## Nb5SiSb2 in I4/mcm, (110) surface
r²SCAN+rVV10 results
surface formation energy: 1.8 J m⁻²

## half-Heusler MgCuSn (111) surface
r2SCAN results
surface formation energy: 1.0 J m⁻²

## Tl2Mg8Te9 (111) surface in Pm-3m
r²SCAN+rVV10 results
surface formation energy: 0.3 J m⁻²

## V3CoBe3B2 in P-62m, (20-21) surface, no spin
r2SCAN results
surface formation energy: 3.2 J m⁻²

## MnCo2Ga4 (312) surface in P4/mmm
r2SCAN results
surface formation energy: 1.6 J m⁻²

## LiAgTe6 (100) surface in P1
r²SCAN+rVV10 results
surface formation energy: 0.3 J m⁻²

## NbNiIr (013) surface in Pnma, non-spin-polarized
r2SCAN results
surface formation energy: 2.3 J m⁻²

## CsAuZn2 (0001) surface in R3m
r2SCAN results
surface formation energy: 0.3 J m⁻²

## AgZn2InTe4 (110) surface in I-4
r²SCAN+rVV10 results
remark: may be polar
surface formation energy: 0.5 J m⁻²

## LiMg2GeP3 (10-2) surface in Cc
r2SCAN results
surface formation energy: 0.6 J m⁻²

## Co2BeSi (111) surface in Fm-3m
r2SCAN results
surface formation energy: 3.0 J m⁻²

## LiIn3AlAs3Se2 in Imm2, (101) surface
r²SCAN+rVV10 results
surface formation energy: 0.7 J m⁻²